Computed values

crystal	space group	method	bulk modulus [GPa]
thiospinel Co2FeS4	-	RPBE	135
N8Si3Zr3	P-6	PET-MAD-S 1.6+D3(BJ) (machine-learned potential)	112